We ran r²SCAN+rVV10 on C15H5BBr2Cl4F2N2O (P-1, #2) and found that its occupation n_2p per O atom is 4.3, its occupied O 2p band center relative to the valence band maximum is -5.39 eV, its occupation n_2p per N atom is 3.5, its occupied N 2p band center relative to the valence band maximum is -6.11 eV, its occupation n_4p per Br atom is 4.9 and its occupied Br 4p band center relative to the valence band maximum is -2.90 eV.
When La3PuRb3Se8 (R-3m, #166) is calculated with r²SCAN+rVV10, the occupation n_5f per Pu atom is 5.0, the occupied Pu 5f band center relative to the valence band maximum is -1.15 eV, the occupation n_4p per Se atom is 4.8 and the occupied Se 4p band center relative to the valence band maximum is -1.30 eV.
When AgAuCs4I2 (P2/m, #10) is calculated with r²SCAN+rVV10, the occupation n_5p per Cs atom is 6.0, the occupied Cs 5p band center relative to the valence band maximum is -8.65 eV, the occupation n_4d per Ag atom is 10, the occupied Ag 4d band center relative to the valence band maximum is -2.84 eV, the occupation n_5d per Au atom is 10 and the occupied Au 5d band center relative to the valence band maximum is -2.30 eV.
When Cl5CuKTl2 (I4cm, #108) is calculated with r²SCAN+U+rVV10, the occupation n_3p per K atom is 6.0, the occupied K 3p band center relative to the valence band maximum is -12.38 eV, the occupation n_6s per Tl atom is 1.9, the occupied Tl 6s band center relative to the valence band maximum is -3.19 eV, the occupation n_6p per Tl atom is 0.9 and the occupation n_3d per Cu atom is 9.4.
When Mn5Ru6Si (Immm) is calculated with r2SCAN meta-GGA, the occupation n_3d per Mn atom is 5.5, the Mn 3d-band center vs. EF (occupied states) is -2.91 eV, the occupation n_4d per Ru atom is 7.5, the Ru 4d-band center vs. EF (occupied states) is -2.76 eV, the occupation n_3p per Si atom is 2.8 and the Si 3p-band center vs. EF (occupied states) is -4.46 eV.
When PdZnZr (Immm, #71) is calculated with r2SCAN meta-GGA, the occupation n_4d per Zr atom is 3.3, the Zr 4d-band center vs. EF (occupied states) is -1.92 eV, the occupation n_4d per Pd atom is 9.3, the Pd 4d-band center vs. EF (occupied states) is -3.27 eV, the occupation n_3d per Zn atom is 9.9 and the Zn 3d-band center vs. EF (occupied states) is -7.22 eV.
When KCu2VS4 (Ama2) is calculated with r2SCAN meta-GGA, the occupation n_3p per S atom is 4.7 and the occupied S 3p band center relative to the valence band maximum is -3.27 eV.
When C18H15N3O (P21, #4) is calculated with r²SCAN+rVV10, the occupation n_2p per C atom is 2.8, the occupied C 2p band center relative to the valence band maximum is -5.11 eV, the occupation n_1s per H atom is 0.7, the occupied H 1s band center relative to the valence band maximum is -6.05 eV, the occupation n_2p per O atom is 4.1 and the occupied O 2p band center relative to the valence band maximum is -4.84 eV.
When Cu3Sc3Zn8 (Immm, #71) is calculated with r2SCAN meta-GGA, the occupation n_3d per Sc atom is 2.2, the Sc 3d-band center vs. EF (occupied states) is -1.75 eV, the occupation n_3d per Cu atom is 9.8, the Cu 3d-band center vs. EF (occupied states) is -3.21 eV, the occupation n_3d per Zn atom is 10 and the Zn 3d-band center vs. EF (occupied states) is -7.54 eV.
We ran r2SCAN meta-GGA on Ag8In2Zn3 (P2/m, #10) and found that its occupation n_4d per Ag atom is 9.8, its Ag 4d-band center vs. EF (occupied states) is -5.09 eV, its occupation n_3d per Zn atom is 10, its Zn 3d-band center vs. EF (occupied states) is -7.68 eV, its occupation n_5s per In atom is 1.3 and its In 5s-band center vs. EF (occupied states) is -5.76 eV.
When CaIn4Pt2Y (Amm2, #38) is calculated with r2SCAN meta-GGA, the occupation n_4d per Y atom is 2.0, the Y 4d-band center vs. EF (occupied states) is -2.52 eV, the occupation n_5d per Pt atom is 9.1, the Pt 5d-band center vs. EF (occupied states) is -3.43 eV, the occupation n_5s per In atom is 1.1 and the In 5s-band center vs. EF (occupied states) is -5.99 eV.
When CrPt5 (P-62m) is calculated with r2SCAN meta-GGA, the occupation n_3d per Cr atom is 4.8, the Cr 3d-band center vs. EF (occupied states) is -2.06 eV, the occupation n_5d per Pt atom is 9.0 and the Pt 5d-band center vs. EF (occupied states) is -3.45 eV.
When CeSb3V (Pbcm, #57) is calculated with r²SCAN+rVV10, the occupation n_5d per Ce atom is 2.3, the Ce 5d-band center vs. EF (occupied states) is -2.83 eV, the occupation n_4f per Ce atom is 1.2, the Ce 4f-band center vs. EF (occupied states) is -0.49 eV, the occupation n_3d per V atom is 4.0 and the V 3d-band center vs. EF (occupied states) is -1.49 eV.
We ran r2SCAN meta-GGA on β-lithium stannate and found that its occupation n_5s per Sn atom is 0.7, its occupied Sn 5s band center relative to the valence band maximum is -5.63 eV, its occupation n_5p per Sn atom is 0.9, its occupied Sn 5p band center relative to the valence band maximum is -3.22 eV, its occupation n_2p per O atom is 5.2 and its occupied O 2p band center relative to the valence band maximum is -1.60 eV.
When AsCoO3ScSr2 (P4/nmm, #129) is calculated with r2SCAN meta-GGA, the occupation n_4p per As atom is 4.0, the As 4p-band center vs. EF (occupied states) is -3.90 eV, the occupation n_2p per O atom is 5.2 and the O 2p-band center vs. EF (occupied states) is -4.08 eV.
When W3O6(P2O7) (P21/m) is calculated with r²SCAN+U, the occupation n_5d per W atom is 3.2, the W 5d-band center vs. EF (occupied states) is -6.19 eV, the occupation n_3p per P atom is 1.0, the P 3p-band center vs. EF (occupied states) is -7.89 eV, the occupation n_2p per O atom is 4.8 and the O 2p-band center vs. EF (occupied states) is -5.48 eV.
When Cr3Li4O12V3 (P-1, #2) is calculated with r²SCAN+U, the occupation n_3d per Cr atom is 4.1, the occupied Cr 3d band center relative to the valence band maximum is -2.75 eV, the occupation n_3d per V atom is 3.0, the occupied V 3d band center relative to the valence band maximum is -3.41 eV, the occupation n_2p per O atom is 5.0 and the occupied O 2p band center relative to the valence band maximum is -4.10 eV.
When Au4Ba2GaSn3 (P-4m2, #115) is calculated with r2SCAN meta-GGA, the occupation n_5p per Ba atom is 6.0, the Ba 5p-band center vs. EF (occupied states) is -13.62 eV, the occupation n_5d per Au atom is 9.7, the Au 5d-band center vs. EF (occupied states) is -4.82 eV, the occupation n_4s per Ga atom is 1.5 and the Ga 4s-band center vs. EF (occupied states) is -5.74 eV.
We ran r2SCAN meta-GGA on AlHf2NTi (P4/mmm, #123) and found that its occupation n_2p per N atom is 4.1 and its N 2p-band center vs. EF (occupied states) is -5.66 eV.
We ran r2SCAN meta-GGA on LaN4TaTh (I4mm, #107) and found that its occupation n_5f per Th atom is 0.6, its occupied Th 5f band center relative to the valence band maximum is -1.97 eV, its occupation n_5d per Ta atom is 2.6, its occupied Ta 5d band center relative to the valence band maximum is -4.01 eV, its occupation n_2p per N atom is 4.0 and its occupied N 2p band center relative to the valence band maximum is -2.56 eV.
When AgF6IrK (P312, #149) is calculated with r2SCAN meta-GGA, the occupation n_2p per F atom is 5.6 and the occupied F 2p band center relative to the valence band maximum is -4.66 eV.
When In2UBr4F2 (C2/m) is calculated with r²SCAN+rVV10, the occupation n_5f per U atom is 2.8, the occupied U 5f band center relative to the valence band maximum is -1.11 eV, the occupation n_4p per Br atom is 5.3, the occupied Br 4p band center relative to the valence band maximum is -2.91 eV, the occupation n_2p per F atom is 5.3 and the occupied F 2p band center relative to the valence band maximum is -5.65 eV.
When CrMnZn (Imm2, #44) is calculated with r2SCAN meta-GGA, the occupation n_3d per Cr atom is 5.2, the Cr 3d-band center vs. EF (occupied states) is -2.38 eV, the occupation n_3d per Mn atom is 5.6, the Mn 3d-band center vs. EF (occupied states) is -3.33 eV, the occupation n_3d per Zn atom is 9.9 and the Zn 3d-band center vs. EF (occupied states) is -7.63 eV.
When Ni2PtRhSi2 (P4mm, #99) is calculated with r2SCAN meta-GGA, the occupation n_3p per Si atom is 2.9 and the Si 3p-band center vs. EF (occupied states) is -4.83 eV.